Calculated properties

Crystal, Symmetry, Case, Method, Result
Sc₂SiO₅, P2₁/c, helium interstitial (Heᵢ), "the study of a defect (r²SCAN, against HSE06's band edges)", "defect's formation energy in mid-gap, under the growth that favours it 1.13 eV; interstitial's formation energy in mid-gap, from its element 1.13 eV"
Ca₂ZnAs₂, Cmc2₁, hydrogen interstitial (Hᵢ), "the study of a defect (r²SCAN+rVV10, against HSE06's band edges)", "defect's formation energy in mid-gap, under the growth that favours it 1.28 eV"